Compound  Case  Method  Remark  Result
bare NiAl (110) substrate  surface Al atom (bonded to 6 Ni and 4 Al, and to N of the adsorbate; 0.1 Å above the adsorbate-free surface's top heavy atom) beside intact adsorbed NH2, surface coverage 1.08 nm⁻²  r²SCAN ΔSCF on r²SCAN+rVV10 geometries  its lab check passed, but had no case like this  Al 2p3/2 BE shift from the substrate signal 0.25 eV; initial-state contribution to the substrate-referenced aluminum 2p3/2 binding-energy shift 0.24 eV; ΔBE_final(Al 2p3/2) vs. substrate peak 0.01 eV
bare RuAl (110) substrate  surface Al atom (bonded to 6 Ru and Al, and to O of the adsorbate; 0.1 Å above the adsorbate-free surface's top heavy atom) beside reacted NO (split into N (on Al and Ru) and O (on Al and Ru)), surface coverage 1.00 nm⁻²  r²SCAN ΔSCF on r²SCAN+rVV10 geometries  its lab check passed, but had no case like this; other products may be lower  Al 2p3/2 BE shift from the substrate signal 0.48 eV; initial-state contribution to the substrate-referenced aluminum 2p3/2 binding-energy shift 0.52 eV; ΔBE_final(Al 2p3/2) vs. substrate peak -0.04 eV
α-Al₂O₃ (0001) (hydroxylated, bridging OH: 15.3 nm⁻²)  Al atom (in C2H6Al; bonded to 2 C, and to 2 O of the surface) of the adsorbed product of the step O-H* + AlMe3 → O-AlMe2* + CH4, surface coverage 0.73 nm⁻²  r²SCAN ΔSCF on r²SCAN+rVV10 geometries  its lab check passed, but had no case like this; the product may have lower forms  Al 2p3/2 BE shift from the substrate signal -0.66 eV; initial-state contribution to the substrate-referenced aluminum 2p3/2 binding-energy shift -0.87 eV; ΔBE_final(Al 2p3/2) vs. substrate peak 0.21 eV
bare AlN (101̄0) substrate  surface Al atom (bonded to 3 N, and to Cl of the adsorbate; level with the adsorbate-free surface's top heavy atom; Al-N 1.84 to 1.92 Å, Al-adsorbate Cl 2.28 Å; one of 2 alike) beside intact adsorbed ZrCl4, surface coverage 1.08 nm⁻²  r²SCAN ΔSCF on r²SCAN+rVV10 geometries  its lab check passed, but had no case like this  Al 2p3/2 BE shift from the substrate signal 1.25 eV; initial-state contribution to the substrate-referenced aluminum 2p3/2 binding-energy shift 1.16 eV; ΔBE_final(Al 2p3/2) vs. substrate peak 0.09 eV
α-cristobalite SiO₂ (101) with silanol number αOH = 4.9 nm⁻² (single silanols)  Al atom (in AlCl2; bonded to 2 Cl, and to 2 O of the surface) of the adsorbed product of the step O-H* + AlCl3 → O-AlCl2* + HCl, surface coverage 0.61 nm⁻²  HSE06 ΔSCF on r²SCAN+rVV10 geometries  not checked against measurements; the product may have lower forms  Al 2p3/2 binding energy shift relative to Al bonded to 3 Cl in gas-phase AlCl₃ -1.64 eV
Ru(0001), with a quarter layer of O in hcp hollows (2×2)  Al atom (bonded to 3 Cl, and to O of the surface) of intact adsorbed AlCl3, coverage 0.99 per nm²  r²SCAN ΔSCF on r²SCAN+rVV10 geometries  not checked against measurements  Al 2p3/2 binding energy shift relative to Al bonded to 3 Cl in gas-phase AlCl₃, with the work function of the adsorbate-free surface added -3.01 eV; initial-state component of the Al 2p3/2 XPS chemical shift with respect to Al coordinated by 3 Cl in gaseous AlCl₃, after addition of the adsorbate-free substrate's work function -0.96 eV; relaxation contribution to the Al 2p3/2 chemical shift relative to Al bonded to 3 Cl in the free AlCl₃ molecule, after addition of the adsorbate-free substrate's work function -2.05 eV